Computed values

NiPtS2 in No. 164 was studied in PBE, where its computed VBM–CBM gap equals 0.00 eV.